{"compound": "diamond cubic silicon", "space_group": "Fd-3m", "system": "gold substitutional next to a vanadium interstitial, charge +2, spin 1, about C2v symmetry, nucleus: Si with 4 Si at 2.35 to 2.36 Å, 4.8 Å from the atom with the most spin, mean of 2 alike", "method": "r2SCAN on HSE06 geometries", "Voronoi spin population of the atom [electrons]": -0.004}
{"compound": "α-quartz silica", "space_group": "P3_221", "system": "carbon–sodium complex (C_Si–Na_i), charge 0, spin 1/2, about C1 symmetry, nucleus: Si with 4 O at 1.60 to 1.65 Å, 2.69 Å from the atom with the most spin", "method": "HSE06", "Voronoi spin population of the atom [electrons]": 0.004, "atomic s spin population ρs (PAW sphere) [electrons]": 0.002, "p-orbital spin population in the atom's PAW sphere [electrons]": 0.002, "d-orbital spin population in the atom's PAW sphere [electrons]": 0.001}
{"compound": "β-silicon carbide", "system": "silver on the silicon site (Ag_Si), 3C polytype, charge +1, spin 1, about C3v symmetry, nucleus: Si with 4 C at 1.85 to 1.88 Å, 1.85 Å from the atom with the most spin, mean of 6 alike", "method": "HSE06", "Voronoi spin population of the atom [electrons]": 0.011, "atomic s spin population ρs (PAW sphere) [electrons]": -0.002, "p-orbital spin population in the atom's PAW sphere [electrons]": -0.004, "d-orbital spin population in the atom's PAW sphere [electrons]": 0.010}
{"compound": "monoclinic ZrO2", "space_group": "P21/c", "system": "Sc on Zr's site next to Ta on Zr's site, charge -1, spin 1/2, about C1 symmetry, nucleus: Sc with 7 O at 2.07 to 2.36 Å, part of the defect, 3.27 Å from the atom with the most spin", "method": "DD-PBE0 on HSE06 geometries", "Voronoi spin population of the atom [electrons]": 0.001}
{"compound": "rutile tin dioxide", "system": "mercury on the tin site (Hg_Sn), charge +1, spin 1/2, about C2h symmetry, nucleus: Sn with 6 O at 2.05 to 2.11 Å, 3.65 Å from the atom with the most spin, mean of 4 alike", "method": "PBEsol on HSE06 geometries", "Voronoi spin population of the atom [electrons]": 0.000}
{"compound": "zinc-blende SiGe", "space_group": "F-43m", "system": "Hg on Si's site, an ordered alloy, charge -1, spin 1/2, about Cs symmetry, nucleus: Si with 4 Ge at 2.38 to 2.41 Å, 6.2 Å from the atom with the most spin", "method": "HSE06", "remark": "sensitive to the k-mesh", "Voronoi spin population of the atom [electrons]": 0.022, "atomic s spin population ρs (PAW sphere) [electrons]": 0.001, "p-orbital spin population in the atom's PAW sphere [electrons]": 0.009, "d-orbital spin population in the atom's PAW sphere [electrons]": 0.001}
{"compound": "diamond-cubic Ge", "space_group": "Fd-3m", "system": "vacancy of Ge next to interstitial H, at the measured lattice, charge 0, spin 1/2, about Cs symmetry, nucleus: Ge with 4 Ge at 2.45 to 2.48 Å, 2.48 Å from the atom with the most spin, mean of 2 alike", "method": "r2SCAN on HSE06 geometries", "remark": "probably depends on the cell's size; sensitive to the k-mesh", "Voronoi spin population of the atom [electrons]": 0.040}
{"compound": "monoclinic hafnium oxide", "space_group": "P2_1/c", "system": "carbon–tungsten complex (C_O–W_Hf), charge -1, spin 1/2, on the O site with 4 Hf at a mean 2.20 Å, about C1 symmetry, nucleus: C with 1 W at 1.85 Å and 3 Hf at 2.26 to 2.32 Å, part of the defect, 1.85 Å from the atom with the most spin", "method": "r2SCAN on HSE06 geometries", "Voronoi spin population of the atom [electrons]": -0.050}
{"compound": "cubic yttrium oxide", "space_group": "Ia-3", "system": "fluorine–nitrogen complex (F_O–N_O), charge -1, spin 1/2, about C1 symmetry, nucleus: Y with 5 O at 2.22 to 2.35 Å and 1 F at 2.43 Å, 4.02 Å from the atom with the most spin", "method": "DD-PBE0 on HSE06 geometries", "remark": "this charge is never the stable one", "Voronoi spin population of the atom [electrons]": 0.133}
{"compound": "antiferrodistortive strontium titanate", "system": "ruthenium on the titanium site (Ru_Ti), charge -1, spin 1/2, about C4h symmetry, nucleus: Ti with 6 O at 1.90 to 1.99 Å, 3.88 Å from the atom with the most spin, mean of 4 alike", "method": "PBEsol on HSE06 geometries", "remark": "some of the distortion may be the host's own", "Voronoi spin population of the atom [electrons]": 0.007}
{"compound": "alpha-alumina", "system": "hafnium–vacancy complex (Hf_Al–V_Al), charge +1, spin 3/2, about C1 symmetry, nucleus: Hf with 6 O at 1.92 to 2.25 Å, part of the defect, 4.34 Å from the atom with the most spin", "method": "HSE06", "remark": "the ground state is unsure", "Voronoi spin population of the atom [electrons]": -0.001}
{"compound": "monoclinic gallium oxide", "system": "rhenium on the gallium site (Re_Ga), charge +3, spin 1/2, on the Ga site with 6 O at a mean 2.00 Å, about Cs symmetry, nucleus: Re with 6 O at 1.86 to 2.02 Å, part of the defect and with the most spin", "method": "HSE06", "Voronoi spin population of the atom [electrons]": 0.746, "atomic s spin population ρs (PAW sphere) [electrons]": 0.009, "p-orbital spin population in the atom's PAW sphere [electrons]": 0.007, "d-orbital spin population in the atom's PAW sphere [electrons]": 0.778}